{"formula": "TiMnNa₂S₄", "sg": "#10", "xc": "DFT (r2SCAN)", "remark": "the magnetic order is undecided", "maximum on-site magnetic moment [μB]": 4.18, "μ0M [T]": 0.39, "absolute spin polarisation at the Fermi level [%]": 100, "energy by which FM order is favored over the best competing order [meV per magnetic atom]": 3}
{"formula": "Rh₃AgSe₈", "sg": "#148", "xc": "r2SCAN+rVV10", "shear modulus [GPa]": 45, "Young modulus [GPa]": 119}
{"formula": "W₄Li₂O₈I₃Br₇", "sg": "#2", "xc": "r2SCAN+rVV10", "E_f [eV atom⁻¹]": -1.51}
{"formula": "Zr₇N", "sg": "#148", "case": "spin-orbit: if heavy", "xc": "linear response in r2SCAN", "electron-phonon coupling strength": 0.83}